{"formula": "ZrNiGe (zirconium nickel germanide)", "sg": "#62", "case": "(100) facet, non-spin-polarized", "xc": "r2SCAN", "surface formation energy [J m⁻²]": 2.28}
{"formula": "BeV2O4", "sg": "P21/c", "case": "(111) surface, another cut", "xc": "r²SCAN+U", "surface formation energy [J m⁻²]": 1.63}